| crystal | system | method | remark | result |
|---|---|---|---|---|
| subsurface interstitial F under the W(110) surface | the most weakly bound atom of an adsorbed layer of 5.3 F atoms/nm² (3 per cell), with the others left on the surface, most stable site up to 2.15 Å deep | rev-vdW-DF2 | - | F vibrational frequency (lowest of three modes, frozen lattice) 168 cm^-1; frequency ν of the second stiffest of the three localized F modes with the host held fixed 310 cm^-1; F local vibrational mode (LVM) frequency, highest of three, host frozen 483 cm^-1 |
| transition state for diffusion of F into the stepped Mo(321) surface | between the most stable adsorbed and absorbed (≤ 2.15 Å deep) states of F, at 1.8 atoms/nm² | rev-vdW-DF2 | - | F vib. freq. (fixed host, lower of 2 modes ⊥ to path) 335 cm^-1; wavenumber ν̃ of the higher of two localised F modes across the path in a static lattice 485 cm^-1 |
| subsurface interstitial F under the Rh(111) surface | 1.8 F atoms/nm², most stable site 2.15 to 4.3 Å deep | rev-vdW-DF2 | metastable, as a structure with a displaced host atom lies lower | F vibrational frequency (lowest of three modes, frozen lattice) 398 cm^-1; frequency ν of the second stiffest of the three localized F modes with the host held fixed 398 cm^-1; F local vibrational mode (LVM) frequency, highest of three, host frozen 486 cm^-1 |